First-principles data

Ge6Si9Sb (P1), middle dopant pair | r2SCAN+SOC (remark: doubtful: it includes the strain energy of another functional's geometry) | defect pairing energy (negative when pairing is favourable) 0.306 eV
Cu4Zn2Sn2CSe7 (Cm), middle dopant pair | mBEEF (remark: doubtful: it includes the strain energy of another functional's geometry) | defect pairing energy (negative when pairing is favourable) 0.138 eV
Ni8PtSi3 (P-1), middle dopant pair | GAM (remark: doubtful: it includes the strain energy of another functional's geometry) | defect pairing energy (negative when pairing is favourable) -0.079 eV
Ti4Si2CdSb5 (C2), near pair | HSE03+SOC (remark: doubtful: it includes the strain energy of another functional's geometry) | defect pairing energy (negative when pairing is favourable) 0.317 eV
Zr2Sc16As6P9S3 (P1), near pair | r2SCAN+SOC (remark: doubtful: it includes the strain energy of another functional's geometry) | defect pairing energy (negative when pairing is favourable) -0.232 eV
Ta4BiS7 (Cm), middle dopant pair | PET-OMAD-S (machine-learned potential) (remark: doubtful: it includes the strain energy of another functional's geometry) | defect pairing energy (negative when pairing is favourable) -0.092 eV
Nb5AsTe2 (Cm), close pair | PET-MAD-S 1.6 (machine-learned potential) | defect pairing energy (negative when pairing is favourable) -0.146 eV
Ta4CrMo5C4N6 (Cm), middle pair | OFR2 (remark: doubtful: it includes the strain energy of another functional's geometry) | defect pairing energy (negative when pairing is favourable) -0.407 eV
Bi3Sb9Se10Cl2Te6 (P1), dopants far apart | DFT-LDA (remark: doubtful: it includes the strain energy of another functional's geometry) | defect pairing energy (negative when pairing is favourable) 0.042 eV
InGa7AsP7 (Pm), middle pair | PBEsol+D3 (remark: doubtful: it includes the strain energy of another functional's geometry) | defect pairing energy (negative when pairing is favourable) 0.082 eV
Pb6Sn2Se2AsTe5 (Cm), dopants far apart | HSE (remark: doubtful: it includes the strain energy of another functional's geometry) | defect pairing energy (negative when pairing is favourable) -0.211 eV
Cd5CuZnSTe6 (P1), near pair | mBEEF (remark: doubtful: it includes the strain energy of another functional's geometry) | defect pairing energy (negative when pairing is favourable) -0.168 eV
Ca5LaAg4Ga2 (Cmmm), near pair | DFT-LDA (remark: doubtful: it includes the strain energy of another functional's geometry) | defect pairing energy (negative when pairing is favourable) 0.089 eV
Y7Sc7Te2Se12 (P1), close pair | HSE (remark: doubtful: it includes the strain energy of another functional's geometry) | defect pairing energy (negative when pairing is favourable) -0.031 eV
Sr9YAg4Zn2 (Cm), middle pair | PET-MAD-S 1.6 (machine-learned potential) (remark: doubtful: the cell, or its vacuum, may be too small for this result) | defect pairing energy (negative when pairing is favourable) 0.081 eV
Ta5CdS12 (P-62m), close pair | r²SCAN (remark: doubtful: it includes the strain energy of another functional's geometry) | defect pairing energy (negative when pairing is favourable) 0.788 eV
Hf13Re2Te10 (I4), far pair | HSE (remark: doubtful: it includes the strain energy of another functional's geometry) | defect pairing energy (negative when pairing is favourable) 1.275 eV
Ga13Si2Al5B5As25 (P1), dopants far apart | SevenNet-l3i5+D3(BJ) (machine-learned potential) | defect pairing energy (negative when pairing is favourable) -0.012 eV
Sc8S4AsSe7 (C2), near pair | GGA-PBEsol | defect pairing energy (negative when pairing is favourable) -0.971 eV
Ta2Fe7NiRh2 (Cmm2), near pair | CHGNet 0.3.0 (machine-learned potential) | defect pairing energy (negative when pairing is favourable) -0.012 eV
Pt7SbS8 (P1), dopants far apart | GGA-PBEsol | defect pairing energy (negative when pairing is favourable) 0.568 eV
Be7FeCu8 (Fd-3m), dopants far apart | PET-OMat-S (machine-learned potential) | defect pairing energy (negative when pairing is favourable) 0.133 eV
NaSc7C6 (P2_1), dopants far apart | MACE-MPA-0 (machine-learned potential) | defect pairing energy (negative when pairing is favourable) 0.355 eV
Mg6Cd15Sb2Te19 (P1), far pair | DFT-LDA (remark: doubtful: it includes the strain energy of another functional's geometry) | defect pairing energy (negative when pairing is favourable) 0.498 eV